DFT results

GaHS [No. 187]; HSE06; computed E_gap 0.0 eV
ordered Ta2.5Nb0.5N5 [No. 38]; HSE06 (remark: doubtful); directional harmonic mean hole mass ⟨1/m_h*⟩⁻¹ 0.542 mₑ
copper cobalt bromide Cu2CoBr4 [No. 121]; r²SCANh; computed E_gap 2.1 eV
gold indium telluride AuInTe2 [No. 1]; PET-OMAD-S (machine-learned potential); G_H 12.15 GPa; Young's modulus E in the Hill approximation 31.46 GPa; polycrystalline Poisson's ratio ν (Hill average) 0.295; longitudinal wave speed c_L in a polycrystal 2.293 km s⁻¹; isotropic aggregate V_S 1.237 km s⁻¹; θ_D from the mean sound velocity 132.8 K
Cd3Pt6CoNi2 intermetallic [No. 12]; AM05; electronic density of states near the Fermi level (within about 0.4 eV) 0.912 states/eV per atom; DOS spin polarization near E_F -42.16 %; maximum local spin moment 1.934 μB
ordered Mg0.4Cd0.4Hg0.2Te [No. 160], at 1.5 GPa; r2SCAN; lowest zone-center optical phonon frequency (negative if imaginary) 17.37 cm⁻¹
titanium molybdenum nitride TiMoN [No. 31]; r²SCAN+SOC; E_f -1.0 eV/atom
Hg4STe3 [P3m1]; r2SCAN; a-axis lattice constant 4.536 Å; cell parameter along the c axis 14.86 Å; ρ_calc 7.635 g/cm^3; ⟨d_NN⟩ 2.741 Å
Au2AgAl intermetallic [No. 65]; PBEsol; mean atomic volume 16 Å³ per atom
gallium bismuth sulfide GaBiS2 [No. 13]; PET-OMat-S (machine-learned potential); bulk modulus B_0 65 GPa
GeO [Imm2], at 4 GPa; r²SCAN+rVV10; lowest zone-center optical phonon frequency (negative if imaginary) 133.3 cm⁻¹
gold copper tin antimonide Au2Cu2SnSb [No. 160]; PBEsol; mean atomic volume 20 Å³ per atom
hcp Ni [No. 194]; CHGNet 0.3.0 (machine-learned potential); lowest zone-center optical phonon frequency (negative if imaginary) 157.0 cm⁻¹
Cs3FO4S [No. 215]; vdW-DF3-opt2 (remark: without LO-TO splitting); maximum zone-center phonon frequency (no LO-TO splitting) 1033 cm⁻¹
ordered Cs1.5K0.5AgAs [No. 6]; r2SCAN (remark: doubtful); orientationally averaged electronic relative permittivity ε_r,∞ 6.174; polarization-averaged long-wavelength refractive index 2.485
EuCa2Zn2 intermetallic [No. 65]; PBEsol (remark: doubtful); electronic density of states near the Fermi level (within about 0.2 eV) 1.060 states/eV per atom